Computed values

HSE06 gives the (11-20) surface plane of MgCo4Ga3 in No. 166 (10.1 Å film) a theoretical Eg of 0.00 eV. r2SCAN gives the point defect V_Co^{×} (site 2 of 2) in Fe6Co4PdNi in No. 10 (24-atom cell, from the pure elements) (remark: doubtful: it includes the strain energy of another functional's geometry) a defect formation enthalpy ΔHf of 1.65 eV. PBEsol+D3 gives MgCd2Zn2O5 in No. 119 a theoretical width of the largest electronic gap close to EF of 0.496 eV and a theoretical energy gap between occupied and unoccupied states of 0.496 eV. r2SCAN predicts that the (110) surface of Nb5IrRh4 in P4/mmm (4.0 Å film) has a mean distance to the closest neighbouring atom of 2.612 Å, a z_max − z_min of the slab's atomic positions of 2.428 Å and a closest atom–atom distance of 2.578 Å. HSE06 gives the point defect Cd_In in Zn2In3AlO8 in No. 166 (1 in 6) a theoretical width of the largest electronic gap close to EF of 2.335 eV, a theoretical energy gap between occupied and unoccupied states of 0.000 eV, a net spin magnetic moment per cell of 1 μ_B and a maximum local spin moment of 0.157 μ_B. PBEsol+DMFT predicts that the (100) surface plane of perovskite GdTiO3 (11.2 Å film) (remark: 4f levels left out) has a theoretical Eg of 0.00 eV. r2SCAN predicts that the (11-20) surface plane of CdHg3ZnTe5 in No. 160 (6.8 Å film) has a theoretical minimum direct band gap of 1.318 eV. r²SCAN+rVV10 predicts that Ag substituting for Cu in Na5CuO2S in P4/mmm (1 in 4) (remark: doubtful: it includes the strain energy of another functional's geometry) has a ΔE_sub of 0.83 eV. vdW-DF2 gives FeCo3Pd2 in No. 156 (remark: doubtful: it includes the strain energy of another functional's geometry) a formation enthalpy of 0.20 eV per atom. r2SCAN gives HfCo2B2 in No. 139 a formation enthalpy of -0.64 eV per atom. PBEsol gives ZnBi2MnO6 in No. 146 a maximum local spin moment of 2.469 μ_B. OFR2 predicts that the point defect Ni_Pd (4-fold site) in La2Pd3CuAl4 in No. 115 (1 in 12) has a density of states within about 0.4 eV of the Fermi energy of 0.716 states/eV per atom. r²SCAN+SOC gives the (110) surface plane of ScPtPdIn in No. 216 (6.9 Å film) a density of states within about 0.2 eV of the Fermi energy of 0.519 states/eV per atom. r2SCAN gives Ga substituting for C in CN in Pnnm (1 in 32) a ΔE_sub of 4.23 eV. PBEsol+DMFT gives the point defect Cu_Ti in L21 TiCo2Al (25% Cu) a largest long-lived d-shell local moment in the paramagnetic state of 0.224 μ_B and a largest instantaneous d-shell moment m_inst of 1.584 μ_B. PBEsol gives Cd6Se5Te in P31m an average volume per atom of 28.9 A^3/atom. PBEsol gives the point defect V_Ti^{×} in a sheet of Ti2MnTe6 (27-atom cell) a thickness excluding van der Waals radii of 3.626 Å, an average outward movement of the atoms coordinating the defect site of -0.132 Å and a maximum host-atom displacement Δr_max of 0.480 Å. optB88-vdW gives the (100) surface plane of MgLaPdSi2 in No. 119 (12.5 Å film) (remark: doubtful) a density of states within about 0.2 eV of the Fermi energy of 0.350 states/eV per atom. PBEsol predicts that the (110) surface plane of Ta3In in No. 123 (9.6 Å film) has a work function Φ of 4.85 eV. BEEF-vdW predicts that a neutral C vacancy (next to 3 Ta and 3 Ti) in TiTa5Al2C4 in P-3m1 (48-atom cell) has a density of states within about 0.4 eV of the Fermi energy of 0.267 states/eV per atom. HSE06 predicts that Rb2CuF5 in No. 123 has a theoretical width of the largest electronic gap close to EF of 3.792 eV, a theoretical energy gap between occupied and unoccupied states of 3.576 eV and a maximum local spin moment of 1.276 μ_B. BLYP predicts that a neutral vanadium-on-magnesium antisite defect (site 3 of 3) in Mg6VFeO8 in No. 123 (32-atom cell, from the pure elements) (remark: doubtful: it includes the strain energy of another functional's geometry) has a defect formation enthalpy ΔHf of 2.53 eV. PBEsol gives the point defect V_Ta^{×} in TaPd9Ga2 in No. 123 (48-atom cell) (remark: doubtful) a density of states within about 0.4 eV of the Fermi energy of 0.658 states/eV per atom. PBEsol gives the (100) surface of RbLiZnO2 in I-4m2 (7.0 Å film) an electron affinity (EA) of 2.55 eV. PBEsol predicts that Sb substituting for Se (next to 4 Ag and 2 Bi) in Ag3BiSe4 in C2/m (1 in 16) has a density of states within about 0.4 eV of the Fermi energy of 0.385 states/eV per atom. rVV10 predicts that the point defect I_Cl (site 2 of 3) in TiN3Cl3 in No. 2 (1 in 12) has a ΔE_sub of 0.97 eV. r2SCAN predicts that the (001) surface plane of Sr3Cu2Sn4 in No. 12 (9.1 Å film) has a work function Φ of 2.78 eV. rMS-RPBEl gives the (100) surface plane of YTi2Al4 in No. 139 (6.8 Å film) (remark: doubtful: it includes the strain energy of another functional's geometry) a surface energy per unit area of 1.69 J/m². PBEsol gives the point defect V_Al^{×} (9-fold site) in Ir2Cu3Al3 in No. 156 (32-atom cell) a density of states within about 0.4 eV of the Fermi energy of 0.363 states/eV per atom. evGW0@r²SCAN gives a sheet of TeSe2 in No. 5 (1 layer) a theoretical minimum direct band gap of 3.892 eV. HSE06 gives CaAuAl in No. 62 a density of states within about 0.4 eV of the Fermi energy of 0.340 states/eV per atom. r2SCAN gives PtPdNi6 in No. 25 a net magnetization of 0.67 μB per atom.